Within r2SCAN, an O atom (bonded to 1 In, 1 Ga and 1 Zn; 2.84 Å from the defect) at an O vacancy (charge 0; the missing O was bonded to 2 In and 1 Ga; nearest metals In at 1.9 Å, In at 1.9 Å, Ga at 3.0 Å, In at 3.1 Å and Ga at 3.5 Å) in am-InGaZnO4 (remark: such values missed their lab check; a learned potential made the glass) is found to have a C_Q (e²qQ/h) of ¹⁷O of 4.99 MHz and a quadrupole asymmetry parameter η of 0.13.
Y incorporated on the Si sublattice (Y_Si) in beta-Si3N4 in P63/m, #176 was studied in G0W0 from r²SCAN + r²SCAN relaxation energies (remark: less sure for a partly filled d or f shell; the host's gap may be too narrow; not converged with the cell's size; not checked against measurements), where its (-/0) defect level above the top of the valence band equals 0.98 eV.
F interstitial in amorphous In-Ga-Zn-O (In:Ga:Zn = 2:1:2) (fluoride site at q = -1, bond lengths F–Zn 1.97 Å and F–In 2.32 Å, E_F at the CBM, referenced to ½F2) was studied in HSE06 (relaxed in HSE06) (remark: a learned potential made the glass; not checked against measurements; one site in one model), where its defect formation energy, q = -1 equals -2.95 eV.
the formation of HN(CH3)2* and Ti(NH2)* from Ti(N(CH3)2)(NH2)* and H* on the N/Ti-terminated (100) facet of TiN was studied in harmonic transition-state theory on r²SCAN+rVV10//rev-vdW-DF2 (remark: the same calculation in rev-vdW-DF2 missed its lab check on barriers; the saddle is only one stage's, and another may be higher; DFT didn't follow the whole path), where its log₁₀(k_1/s⁻¹), forward step, per site with θ = 1 for each adsorbed reactant, T = 200 °C equals -8.9, its log₁₀(k_1/s⁻¹), forward step, per site with θ = 1 for each adsorbed reactant, T = 300 °C equals -5.0, its log₁₀(k_1/s⁻¹), forward step, per site with θ = 1 for each adsorbed reactant, T = 400 °C equals -2.3 and its log10 of the reverse rate constant in s⁻¹ at 300 °C, per site at unit coverages equals 7.0.
Within optB88-vdW//rev-vdW-DF2, SiBrCl adsorbed on Si-terminated hexagonal MoSi2(10-11) (remark: the same calculation in rev-vdW-DF2 missed its lab check; some starts fell apart, so it may be short-lived) is found to have a formation energy w.r.t. HCl(g) + SiH4(g) + HBr(g) + H2(g) of -2.67 eV.
Within r²SCAN+rVV10, a tetragonal P4mm PbTiO3(001) ferroelectric capacitor with Pt(001) electrodes under short-circuit boundary conditions (16 cation planes thick, ending in TiO2 below and PbO above, fcc Pt strained to fit the film, abrupt single-domain model, polarized toward the top interface) (remark: not checked against measurements) is found to have an out-of-plane polarization ratio P_mid-film/P_bulk of 101 %.
an unsupported 8-cation-layer Hf0.5Zr0.5O2 (-101) slab cleaved from the monoclinic P21/c phase (cations ordered in alternating Hf and Zr planes, 3 HF per surface, in-plane cell area 35 Å²) was studied in r²SCAN+rVV10 (remark: not checked against measurements; sensitive to the arrangement of H; the k-mesh can miss a band edge), where its electron affinity from the bulk CBM, averaged over both surfaces equals 3.79 eV.
the aqueous conversion of [Al(C3H5O3)(H2O)4]²⁺ (octahedral, singlet, ligand bound by 1 alcohol OH and 1 carboxyl O, protonated at coordinated alcohol O) to [Al(C3H5O3)(H2O)5]²⁺ (octahedral, singlet, ligand bound by 1 carboxyl O, protonated at alcohol O) (balanced by liquid water; ligand, in any protonation state: L-lactate) was studied in ωB97M-V/SMD//B3LYP-D4 with 12 explicit outer waters and a learned potential's vibrations (remark: not checked against measurements; unsure by about 10 kJ/mol), where its standard Gibbs free energy change at 25 °C equals 35.0 kJ/mol.
Within ωB97M-V//ωB97X-D3(BJ), the gas-phase dissociative electron attachment e⁻ + SiF4(NHMe2) → SiF3(NHMe2) + F⁻ (remark: not checked against measurements) is found to have a thermochemical reaction threshold ΔE(0 K) of 3.52 eV.
Within r²SCAN+rVV10//rev-vdW-DF2, the elementary step HCO* + * → CO* + H* on Rh(211) (remark: the same calculation in rev-vdW-DF2 missed its lab check; the slab's lower magnetic state isn't used) is found to have an activation energy from the adsorbed reactant of 0.09 eV.
Zr on Al's site in alpha-Al2O3 in R-3c (charge 0, spin 1/2, about C1 symmetry, nucleus: Al with 6 O at 1.84 to 1.97 Å, 3.57 Å from the atom with the most spin) was studied in HSE06, where its site spin magnetisation (Voronoi-cell integration) equals 0.001 electrons.
Within optB88-vdW//rev-vdW-DF2, Cp-covered Co/Si-terminated CoSi2(110) (simulation cell of 1.21 nm² in the surface plane) (remark: not checked against measurements; a forced packing, past saturation) is found to have a mean formation energy per adsorbate at 4.9 per nm², against CH4(g) and H2(g) of 6.37 eV.
Within PBEsol, orthorhombic Re3B in Cmcm, #63 (r2SCAN cell and atomic positions, with b > c > a) is found to have a resistivity–mean free path product for transport along a, constant-λ approximation of 7.19 ×10⁻¹⁶ Ω m², a ρ₀λ product along b (constant mean free path approximation) of 15.4 ×10⁻¹⁶ Ω m², a ρ₀λ product along c (constant mean free path approximation) of 8.36 ×10⁻¹⁶ Ω m² and a ρ×λ figure of merit (constant mean free path, from the isotropic average of the conductivity tensor) of 9.27 ×10⁻¹⁶ Ω m².
Within CCSD(T)//ωB97X-D3(BJ), dissociative electron capture by gaseous TeCl3 to give TeCl2⁻ and atomic chlorine (remark: not checked against measurements) is found to have a thermochemical reaction threshold ΔE(0 K) of -1.13 eV.
the gas-phase dissociative electron attachment e⁻ + SiH3(CH2Ph) → SiH3 + CH2Ph⁻ was studied in B2GP-PLYP-D3(BJ)//ωB97X-D3(BJ) (remark: not checked against measurements), where its thermochemical reaction threshold ΔE(0 K) equals 2.33 eV.
CH3CH(CH3)NCH* → CH3CH(CH3)N* + CH* on Al/Ni-terminated NiAl(110) was studied in optB88-vdW//rev-vdW-DF2 (remark: the same calculation in rev-vdW-DF2 missed its lab check), where its activation energy from the adsorbed reactant equals 1.02 eV.
N at the coincidence interface of Mo(110) with N-terminated wurtzite AlN(000-1) (solute coverage 1 atom per 0.84 nm², 6:5 coincidence cell, 19.5° rotation, AlN strained 1.4% and -0.6%) was studied in r2SCAN (remark: not checked against measurements; an idealized interface, with no sites tried inside the AlN; includes a transfer of charge that parted faces wouldn't have), where its fracture-surface segregation energy of an interstitial solute relative to bulk Mo, solute on the AlN side (negative if bound) equals -0.67 eV.
A Zn atom (bonded to 4 O; to 5 O without the defect; 2.44 Å from the defect) at an O vacancy (charge 0; the missing O was bonded to 3 In and 1 Zn; nearest metals In at 1.8 Å, Zn at 2.4 Å, In at 2.6 Å, In at 2.7 Å and In at 3.0 Å) in amorphous In-Zn oxide (In:Zn = 5:1) was studied in HSE06 on r²SCAN geometries (remark: such values missed their lab check; a learned potential made the glass; it may ionize in a larger cell), where its ⁶⁷Zn NMR quadrupolar coupling parameter C_Q equals 35.6 MHz.
Within transition-state theory on r²SCAN+rVV10, the reaction O-H* + HfCl4 → O-HfCl3* + HCl at a full inhibitor layer of acetylacetone (enol) (bound by Hacac + OH* → C5H7O2* + H2O; 3.3 per nm²) on amorphous HfO2 surface with an OH density of 6.7 nm⁻² (1.19 nm² periodic slab, gas held at 10 Pa) (remark: not checked against measurements; from a constrained structure, not a true saddle; one patch of a glass that a learned potential made; the top may be a constrained point on the way into the layer; with estimated vibrations) is found to have a log10 of the net rate per site in s⁻¹ at 150 °C, ignoring competing reactions of -3.1, a log10 of the net rate per site in s⁻¹ at 250 °C, ignoring competing reactions of -2.9 and a log10 of the net rate per site in s⁻¹ at 350 °C, ignoring competing reactions of -2.6.
a regular O atom near the interface of amorphous Al2O3 on amorphous InGaZnO4 (3.9 Å into the amorphous InGaZnO4 from interface 2, total charge +1, reaction: O-H → H on another O, sought towards the channel's middle) was studied in r2SCAN (remark: one path at one site in one model; may include a change elsewhere in the stack; the reactants have a lower arrangement; the products have a lower arrangement; not checked against measurements), where its reaction energy equals -0.57 eV.
the gas-phase reaction Hf(OEt)4 + NH3 → Hf(NH2)(OEt)3 + EtOH was studied in CCSD(T)//PBE0-D3(BJ) (remark: not checked against measurements), where its reaction enthalpy at 298 K equals 79.2 kJ/mol.
A C atom (in C4H12NSi; bonded to 3 H and N; one of 2 alike) of reacted SiMe3(NMe2) (split into C4H12NSi (on Mo) and CH3 (on Mo)) on uncovered (110) face of molybdenum (0.89 nm⁻² coverage) was studied in r²SCAN ΔSCF on r²SCAN+rVV10 geometries (remark: its lab check passed, but had no case like this; other products may be lower), where its C 1s binding energy (referenced to the Fermi level, calibrated to one measured line) equals 285.65 eV.
Within r²SCAN ΔSCF, a substitutional Ge impurity adjacent to a substitutional Sn impurity (Ge_Si–Sn_Si) in c-Si (charge 0, atom: Ge with 3 Si at 2.38 Å and 1 Sn at 2.57 Å, part of the defect) (remark: such values missed their lab check; one k-point can split like atoms by about 0.3 eV; less sure, as charge may have moved towards the hole) is found to have a Ge 2p core-level binding energy shift relative to substitutional Ge on the Si site in charge state 0 of -0.12 eV and a final-state contribution to the Ge 2p core-level shift relative to Ge on the Si site in charge state 0 of -0.05 eV.
SiH2Cl2 adsorbed on fluorinated bixbyite In2O3(111) with 3.4 bridging F per nm² (0.56 intact molecules per nm²) was studied in r²SCAN+rVV10 (remark: partly dissociated, with a bond stretched by over 18%; at best metastable, as a reacted form is lower in r2SCAN+rVV10; a bond of the surface opens), where its surface deformation energy equals 1.89 eV, its molecular deformation energy on adsorption equals 2.85 eV, its E_int between the deformed adsorbate and surface equals -6.24 eV, its non-local van der Waals contribution to the adsorption energy equals -0.39 eV, its ΔZPVE upon adsorption equals 0.04 eV and its highest harmonic wavenumber of the adsorbate equals 2334 1/cm.